Calculated properties

1. In6Au4Rb (P-6m2, hexagonal), Au_In[0] center (11-fold site), 33-atom supercell: optB88-vdW (remark: doubtful) density of states within about 0.4 eV of the Fermi level 0.323 states/eV per atom
2. Te8Se (C2): DFT (PBEsol) lattice constant a 7.395 Å, lattice constant b 4.298 Å, lattice constant c 17.59 Å, density 6.533 g/cm³, mean distance to the nearest neighbour 2.831 Å, β of the conventional cell 90.18 °